Simulation summary

According to r2SCAN+rVV10, the Se_{Te} defect in alpha-As2Te3 (4i Wyckoff site, 3 As neighbours, mean distance 2.80 Å) has a QTAIM charge of the Se atom with the defect in the 0 charge state of -0.44 e.